Computed values

At the r2SCAN+rVV10 level, HfLa$_4$As$_5$ (space group I4) shows a 450 nm reflectance of 38 %, a 550 nm reflectance of 37 %, a 633 nm reflectance of 37 % and a 650 nm reflectance of 37 %.